ZrN (Fm-3m), Be migration by the interstitial mechanism by r²SCAN → net Bader charge of the Be atom in the transition state 1.52 e, magnetic moment of Be at the transition state 0 μB, transition-state relaxation volume 10.4 Å^3, shortest Be-N interatomic distance at the saddle point 1.56 angstrom